crystal & symmetry & method & result \\
\hline
Ca3NiPd6Pt2 & R-3m & r2SCAN & Ca-3d N(EF) per eV per Ca atom 0.11; Ni-3d N(EF) per eV per Ni atom 0.69; Pd-4d N(EF) per eV per Pd atom 0.63; Pt-5d N(EF) per eV per Pt atom 0.92 \\
Sc2Pd3Ga & P-3m1 & r2SCAN & Sc-3d N(EF) per eV per Sc atom 0.66; Pd-4d N(EF) per eV per Pd atom 0.24; Ga-4s N(EF) per eV per Ga atom 0.051; Ga-4p N(EF) per eV per Ga atom 0.57 \\
LaCeGeSi & Amm2 & r2SCAN & Si-3p N(EF) per eV per Si atom 0.18 \\
Sc6IrAs2 & P-62m & r2SCAN & Sc-3d N(EF) per eV per Sc atom 0.61; Ir-5d N(EF) per eV per Ir atom 0.19; As-4s N(EF) per eV per As atom 0.006; As-4p N(EF) per eV per As atom 0.050 \\
NbV4Ni4P4 & I4/m & r2SCAN & Nb-4d N(EF) per eV per Nb atom 0.26; V-3d N(EF) per eV per V atom 0.99; Ni-3d N(EF) per eV per Ni atom 0.48; P-3p N(EF) per eV per P atom 0.088 \\
Ti3IrN & Pm-3m & r2SCAN & Ti-3d N(EF) per eV per Ti atom 0.64; Ir-5d N(EF) per eV per Ir atom 0.58; N-2p N(EF) per eV per N atom 0.027 \\
Hg3SnH4 & P-1 & r2SCAN & Hg-5d N(EF) per eV per Hg atom 0.007; Sn-5s N(EF) per eV per Sn atom 0.046; Sn-5p N(EF) per eV per Sn atom 0.50; H-1s N(EF) per eV per H atom 0.005 \\
FePd3Pt12 & P4/mmm & r2SCAN & Fe-3d N(EF) per eV per Fe atom 0.44; Pd-4d N(EF) per eV per Pd atom 1.23; Pt-5d N(EF) per eV per Pt atom 1.19 \\
Sc6CuIn5 & Cmmm & r2SCAN & Sc-3d N(EF) per eV per Sc atom 0.75; Cu-3d N(EF) per eV per Cu atom 0.13; In-5s N(EF) per eV per In atom 0.008; In-5p N(EF) per eV per In atom 0.23 \\
BaZrAs2 & R3m & r²SCAN+rVV10 & Ba-5d N(EF) per eV per Ba atom 0.15; Zr-4d N(EF) per eV per Zr atom 0.20; As-4s N(EF) per eV per As atom 0.001; As-4p N(EF) per eV per As atom 0.15 \\
Co2PtSe4 & Fd-3m & r2SCAN & Co-3d N(EF) per eV per Co atom 0.51; Pt-5d N(EF) per eV per Pt atom 0.52; Se-4p N(EF) per eV per Se atom 0.31 \\
La4SnGeN & Cmcm & r2SCAN & La-5d N(EF) per eV per La atom 0.68; La-4f N(EF) per eV per La atom 0.074; Sn-5s N(EF) per eV per Sn atom 0.006; Sn-5p N(EF) per eV per Sn atom 0.13; Ge-4s N(EF) per eV per Ge atom 0.007; Ge-4p N(EF) per eV per Ge atom 0.14 \\
LaYRu2Si2 & P4mm & r2SCAN & La-5d N(EF) per eV per La atom 1.02; La-4f N(EF) per eV per La atom 0.095; Y-4d N(EF) per eV per Y atom 1.08; Ru-4d N(EF) per eV per Ru atom 0.55; Si-3p N(EF) per eV per Si atom 0.33 \\
AgMo6S8 & R-3 & r2SCAN & Ag-4d N(EF) per eV per Ag atom 0.057; Mo-4d N(EF) per eV per Mo atom 0.93; S-3p N(EF) per eV per S atom 0.24 \\
Y6In2CO & Fm-3m & r2SCAN & Y-4d N(EF) per eV per Y atom 0.64; In-5s N(EF) per eV per In atom 0.001; In-5p N(EF) per eV per In atom 0.012; C-2p N(EF) per eV per C atom 0.034; O-2p N(EF) per eV per O atom 0.028 \\
La4Co3O10 & Fmm2 & r²SCAN+U & La-5d N(EF) per eV per La atom 0.002; La-4f N(EF) per eV per La atom 0.002; Co-3d N(EF) per eV per Co atom 0.13; O-2p N(EF) per eV per O atom 0.055 \\